Simulation summary

crystal	system	functional	remark	⟨ICOHP⟩ of I–Nb bonds, added I bound to 2 Nb [eV]	avg. I-Nb bond order from ICOBI, added I on 2 Nb
initially bare Nb(110), after adsorbing 4.3 I per nm²	0.92 nm² cell	r2SCAN+rVV10	from a provisional projection	-2.15	0.37